Simulation summary

rev-vdW-DF2 gives Rb<sub>3</sub>I<sub>2</sub> (R32, No. 155) a total magnetic moment per atom of 0.00 Bohr magnetons per atom.
r2SCAN gives ZnTe<sub>2</sub>O<sub>5</sub> (Pbcn, No. 60) a total magnetic moment per atom of 0.00 Bohr magnetons per atom.
HSE06+D3 predicts that Au<sub>3</sub>SBr (R3m, No. 160) has a total magnetic moment per atom of 0.00 Bohr magnetons per atom.
r2SCAN gives Mn<sub>2</sub>Ni<sub>2</sub>N (P4/mmm, No. 123) a total magnetic moment per atom of 0.00 Bohr magnetons per atom.
r2SCAN predicts that Rb<sub>5</sub>Br<sub>7</sub> (P2/m, No. 10) has a total magnetic moment per atom of 0.00 Bohr magnetons per atom.
r2SCAN predicts that MgP2O6 (I-42m) has a total magnetic moment per atom of 0.00 Bohr magnetons per atom.
PBE gives FeRhSb (F-43m, No. 216) a total magnetic moment per atom of 1.20 Bohr magnetons per atom.
r2SCAN predicts that Sr<sub>7</sub>NiSn (I4/mmm, No. 139) has a total magnetic moment per atom of 0.10 Bohr magnetons per atom.